Computed values

r2SCAN run on amorphous InGaZnO4, O atom (bonded to 3 In and 1 Ga; to 2 In and 1 Ga without the defect; 3.15 Å from the defect) at interstitial H (charge -1; as H on metal; nearest metals Zn at 1.8 Å, In at 1.8 Å, In at 2.6 Å, In at 3.2 Å and Ga at 3.3 Å) (remark: such values missed their lab check; a learned potential made the glass; usually not the lowest form at this charge; includes a lasting rearrangement of the glass) finished: ¹⁷O quadrupolar coupling constant C_Q = 2.63 MHz, asymmetry parameter η of the electric field gradient tensor = 0.60